With PBEsol, we obtain for the KMnCl3 (100) surface in P4/mbm (d_slab = 6.9 Å) (remark: not the ground state) an electron affinity of 3.55 eV. With r2SCAN, we obtain for Zn substituting for Ag in α′-Ag3In in Pm-3m (1 in 24) (remark: doubtful) a density of states N(E) averaged over approximately E_F ± 0.4 eV of 0.296 states/eV per atom. With M08-SO, we obtain for Pb4Cd3TeS2Se4 in Cm (remark: doubtful: the cells may differ in a second way, such as a distortion that only some of them made, so their differences needn't come from the stated change) a calculated bandgap of 3.07 eV. Calculations on Cu4GaP10 in R3m with v2-sregTM yield a density of states N(E) averaged over approximately E_F ± 0.4 eV of 0.344 states/eV per atom.